In2Si2O7 (C2/m), -2% biaxial strain in the (001) plane; PBEsol; energy relative to the unstrained cell: 6.743 meV/atom; mean in-plane stress, positive in tension: -4.320 GPa
rhombohedral divanadium trioxide (#166), pressurized to 8 GPa; PBEsol; change in volume: -18.50 %
trigonal GaAlNAs (#156), using the GaAlNP cell parameters; LDA (remark: doubtful: differences from other cells or methods may come from unequal k-meshes, smearings or other settings); lowest optical phonon at the zone centre (negative if imaginary): 74.19 cm⁻¹
rhombohedral Co3NiSi8 (#166), uniaxially strained by +1% along [11-20]; LDA; density of states within about 0.4 eV of the Fermi level: 0.285 states/eV per atom
Na3CuO2 (Ibam), -1.6% biaxial strain in the (001) plane; PBEsol; volume: 13 Å³ per atom
tetragonal ordered CdTe0.5S0.5 (#123); PBE; energy of formation: -0.3 eV per atom
monoclinic Nb2Ti2Se5Te3 (#6); r2SCAN+D3(BJ); volume: 24 Å³ per atom
trigonal ordered PtS0.5Se1.5 (#156); rev-vdW-DF2 (remark: doubtful); density of states within about 0.2 eV of the Fermi level: 0.195 states/eV per atom
Nb5V2Ni6 (R-3m); PBE; volume: 14 Å³ per atom
Cd3ZnSe2Te2 (P3m1); r2SCAN; bulk modulus: 46 GPa
hexagonal Ga3V3P8 (#174); RPBE; calculated band gap: 0.0 eV
cubic Na2OsBr6 (#225); LDA; density of states within about 0.2 eV of the Fermi level: 0.697 states/eV per atom; spin polarisation near the Fermi level: -12.21 %; largest spin moment on one atom: 0.693 μB